Simulation summary

## a-SiO2 on a-InGaZnO4, O vacancy with 2 N in place of 2 O beside it (charge 0; 1.0 Å into the amorphous InGaZnO4 from the interface; nearest its centre are In at 2.1 Å, In at 2.5 Å and N at 2.5 Å) in a stack
PBEsol on HSE06 geometries results
remark: atoms' shifts narrowly missed their lab check; one small model of the interface; includes a wider rearrangement of the stack
initial-state In 3d BE with the defect minus that without it, for one atom 2.1 Å from the defect center: 0.39 eV
initial-state In 3d BE with the defect minus that without it, for one atom 2.5 Å from the defect center: 0.24 eV
initial-state Zn 2p BE with the defect minus that without it, for one atom 2.6 Å from the defect center: -0.03 eV
initial-state O 1s BE with the defect minus that without it, for one atom 2.9 Å from the defect center: -0.43 eV
initial-state O 1s BE with the defect minus that without it, for one atom 3.1 Å from the defect center: -0.39 eV
initial-state Si 2p BE with the defect minus that without it, for one atom 3.3 Å from the defect center: -0.57 eV